Calculated properties

Calculations on the W_i defect in sinoite (disilicon dinitride oxide) with r2SCAN with HSE06 band edges (remark: a lower state may be missing; a charge may not be stable) yield an E_ZPL (electron capture, initial charge +1) of 3.49 eV, a Franck-Condon shift d_FC for capture of an electron by a center of charge +1 of 1.40 eV, a mean phonon energy of the q → q − 1 electron-capture transition with q = +1 of 53 meV, a lower bound on the Huang–Rhys factor S for electron capture in charge state +1 of 26.5, a classical activation energy for non-radiative electron capture by a centre of charge +1 of 0.77 eV and an emission linewidth at 300 K for electron capture by the +1 charge state of 0.73 eV.

Calculations on the C_Cd defect in zinc-blende cadmium sulfide [No. 216] with DD-RSH-CAM yield a zero-phonon transition energy for hole capture by the q = +1 defect of 1.42 eV, a reorganization energy for hole capture by the q = +1 defect of 0.65 eV, a mean phonon energy E_ph for capture of a hole by the +1 charge state of 39 meV, a classical activation energy for non-radiative capture of a hole by the defect with charge +1 of 0.23 eV, a luminescence band maximum for radiative capture of a hole by the defect with charge +1 of 0.77 eV and a spectral width of the emission at T = 300 K (h⁺ capture, initial q = +1) of 0.47 eV.

Calculations on the Cr_i defect in alpha-gallium oxide [No. 167] with DD-RSH-CAM (remark: a lower state may be missing; this method missed its lab check on levels) yield a zero-phonon transition energy for hole capture by the q = +2 defect of 5.02 eV, a reorganization energy for hole capture by the q = +2 defect of 1.42 eV, a mean phonon energy E_ph for capture of a hole by the +2 charge state of 67 meV, a lower bound on the Huang–Rhys factor S for hole capture in charge state +2 of 21.1, a classical activation energy for non-radiative capture of a hole by the defect with charge +2 of 2.29 eV and a luminescence band maximum for radiative capture of a hole by the defect with charge +2 of 3.60 eV.

With DD-RSH-CAM, we obtain for interstitial Cr in 2H-MoS2 [P63/mmc] (remark: a lower state may be missing; this method missed its lab check on levels) an E_ZPL (electron capture, initial charge +2) of 0.97 eV, a Franck-Condon shift d_FC for capture of an electron by a center of charge +2 of 0.05 eV, a PL peak position for radiative electron capture by the +2 charge state of 0.92 eV and an emission linewidth at 300 K for electron capture by the +2 charge state of 0.12 eV.

Calculations on Er on Sn's site in rutile SnO2 [P42/mnm] with r2SCAN with HSE06 band edges + a polaron self-interaction correction (remark: this method missed its lab check on levels) yield an E_ZPL (electron capture, initial charge 0) of 1.99 eV, a Franck-Condon shift d_FC for capture of an electron by a center of charge 0 of 1.06 eV, a mean phonon energy of the q → q − 1 electron-capture transition with q = 0 of 50 meV, a lower bound on the Huang–Rhys factor S for electron capture in charge state 0 of 21.3, a classical activation energy for non-radiative electron capture by a centre of charge 0 of 0.21 eV and an emission linewidth at 300 K for electron capture by the 0 charge state of 0.63 eV.

With DD-RSH-CAM, we obtain for the Fe_Sr defect in cubic perovskite strontium titanate (remark: this method missed its lab check on levels) a zero-phonon transition energy for hole capture by the q = 0 defect of 2.84 eV, a reorganization energy for hole capture by the q = 0 defect of 1.37 eV, a mean phonon energy E_ph for capture of a hole by the 0 charge state of 60 meV, a lower bound on the Huang–Rhys factor S for hole capture in charge state 0 of 22.8, a classical activation energy for non-radiative capture of a hole by the defect with charge 0 of 0.40 eV and a luminescence band maximum for radiative capture of a hole by the defect with charge 0 of 1.47 eV.

With DD-RSH-CAM, we obtain for As on Be's site in wurtzite BeO [P63mc] a zero-phonon transition energy for hole capture by the q = 0 defect of 6.67 eV, a reorganization energy for hole capture by the q = 0 defect of 2.04 eV, a mean phonon energy E_ph for capture of a hole by the 0 charge state of 73 meV, a lower bound on the Huang–Rhys factor S for hole capture in charge state 0 of 27.8, a classical activation energy for non-radiative capture of a hole by the defect with charge 0 of 2.64 eV and a luminescence band maximum for radiative capture of a hole by the defect with charge 0 of 4.64 eV.

Calculations on the Ta_Al defect in yttrium aluminum garnet (YAG) (lattice site of multiplicity 16 and Wyckoff letter a, bonded to 6 O, bond lengths averaging 1.92 Å) with DD-RSH-CAM yield a zero-phonon transition energy for hole capture by the q = +1 defect of 5.71 eV, a reorganization energy for hole capture by the q = +1 defect of 1.26 eV, a mean phonon energy E_ph for capture of a hole by the +1 charge state of 87 meV, a lower bound on the Huang–Rhys factor S for hole capture in charge state +1 of 14.5, a classical activation energy for non-radiative capture of a hole by the defect with charge +1 of 3.92 eV and a luminescence band maximum for radiative capture of a hole by the defect with charge +1 of 4.45 eV.